Relaxed structures from a DFT study of these cases:
- a layer of atomic H on the Mo(111) surface; 15.5 H atoms/nm²
- subsurface interstitial H under the Mo(111) surface
- inward diffusion of H at the Mo(111) surface
- outward diffusion of H at the Mo(111) surface
- the transition state for diffusion of H into the Mo(111) surface

They can include metastable forms, forms that only their symmetry keeps from distorting, and reference structures, such as a clean host or a free molecule. Many lattices were held, and may come from another functional. Learned potentials proposed many of the starting structures, and made any amorphous part.

A slab (8 H and 36 Mo atoms), relaxed in rev-vdW-DF2 with the first 9 atoms held:
44
Lattice="7.7127 0 0 -3.8564 6.6794 0 0 0 23.5" pbc="T T F"
Mo 2.571 0 5.5
Mo -1.286 2.227 5.5
Mo 2.571 4.453 5.5
Mo 5.142 0 6.409
Mo 1.286 2.227 6.409
Mo -2.571 4.453 6.409
Mo 0 0 7.318
Mo 3.856 2.227 7.318
Mo 0 4.453 7.318
Mo 6.424 2.229 8.072
Mo 2.573 4.454 8.074
Mo -1.287 6.678 8.061
Mo 5.145 0.004 9.071
Mo 1.28 2.226 9.074
Mo 5.138 4.451 9.076
Mo 7.697 0.008 9.957
Mo 3.851 2.233 9.958
Mo 0.002 4.45 9.953
Mo -1.246 6.665 10.83
Mo 6.419 2.223 10.9
Mo 2.56 4.466 10.893
Mo 1.275 2.278 11.793
Mo 5.135 4.449 11.768
Mo 1.266 6.675 11.811
H 1.604 0.504 12.26
Mo -0.016 4.468 12.749
Mo 3.854 2.241 12.753
Mo 3.779 6.661 12.818
Mo 6.411 2.236 13.612
Mo 2.514 4.44 13.617
Mo 2.625 0.012 13.686
Mo 5.122 4.452 14.487
Mo 5.178 0.038 14.621
Mo 1.228 2.208 14.604
Mo 3.89 2.275 15.241
Mo -0.058 4.426 15.233
Mo 3.894 6.582 15.298
H 2.356 3.472 15.452
H -0.359 6.355 15.462
H 0.011 2.664 15.933
H 1.507 0.987 15.967
H 5.333 1.303 15.98
H 2.228 5.856 15.983
H 4.709 5.078 16.213

A slab (8 H and 36 Mo atoms), relaxed in rev-vdW-DF2 with the first 9 atoms held:
44
Lattice="7.7127 0 0 -3.8564 6.6794 0 0 0 23.5" pbc="T T F"
Mo 2.571 0 5.5
Mo -1.286 2.227 5.5
Mo 2.571 4.453 5.5
Mo 5.142 0 6.409
Mo 1.286 2.227 6.409
Mo -2.571 4.453 6.409
Mo 0 0 7.318
Mo 3.856 2.227 7.318
Mo 0 4.453 7.318
Mo -1.285 2.227 8.071
Mo 2.573 4.455 8.072
Mo -1.289 6.677 8.066
Mo 5.143 0.001 9.072
Mo 1.285 2.226 9.067
Mo 5.141 4.451 9.074
Mo -0.002 0.004 9.965
Mo 3.858 2.225 9.95
Mo -0.001 4.457 9.958
Mo 2.577 0 10.876
Mo -1.284 2.225 10.894
Mo 2.565 4.462 10.886
Mo 1.29 2.255 11.754
Mo -2.566 4.457 11.762
Mo 1.279 6.671 11.792
Mo 3.869 2.239 12.725
Mo -0.002 4.443 12.758
Mo 3.812 6.647 12.763
H 1.289 1.204 13.257
Mo 2.626 0.013 13.614
Mo -1.291 2.24 13.64
Mo 2.536 4.407 13.619
Mo -2.575 4.477 14.482
Mo 1.314 6.662 14.554
Mo 1.165 2.268 14.77
Mo 3.875 2.26 15.195
Mo -0.077 4.495 15.265
Mo 3.882 6.578 15.279
H 5.68 1.558 15.485
H 2.411 3.477 15.521
H -0.331 6.513 15.473
H 2.219 5.932 16.014
H 1.36 1.028 16.124
H 4.752 5.125 16.208
H 0.277 2.92 16.258

A slab (8 H and 36 Mo atoms), relaxed in rev-vdW-DF2 with the first 9 atoms held:
44
Lattice="7.7127 0 0 -3.8564 6.6794 0 0 0 23.5" pbc="T T F"
Mo 2.571 0 5.5
Mo -1.286 2.227 5.5
Mo 2.571 4.453 5.5
Mo 5.142 0 6.409
Mo 1.286 2.227 6.409
Mo -2.571 4.453 6.409
Mo 0 0 7.318
Mo 3.856 2.227 7.318
Mo 0 4.453 7.318
Mo 6.426 2.227 8.071
Mo 2.572 4.454 8.072
Mo -1.288 6.678 8.069
Mo 1.287 2.227 9.067
Mo 5.138 4.453 9.073
Mo 1.287 6.676 9.072
Mo 3.853 2.228 9.957
Mo 0.003 4.453 9.958
Mo 3.852 6.678 9.958
Mo 2.575 0.001 10.88
Mo 6.427 2.225 10.882
Mo 2.563 4.452 10.892
Mo 5.124 0.006 11.785
Mo 1.273 2.234 11.787
Mo -2.553 4.45 11.756
Mo 3.862 2.246 12.741
Mo 3.817 6.645 12.724
Mo 0.006 4.436 12.76
H 1.177 1.252 13.386
Mo 2.603 0.045 13.619
Mo -1.272 2.235 13.623
Mo 2.55 4.418 13.589
Mo -2.587 4.481 14.468
Mo 1.32 6.673 14.521
Mo 1.308 2.332 14.893
Mo 3.905 2.296 15.242
Mo -0.074 4.501 15.25
Mo 3.88 6.61 15.241
H 5.809 1.566 15.398
H -0.336 6.507 15.442
H 2.23 5.848 15.923
H 1.248 1.024 16.208
H 2.418 2.968 16.216
H 4.735 5.152 16.177
H 0.256 2.948 16.278
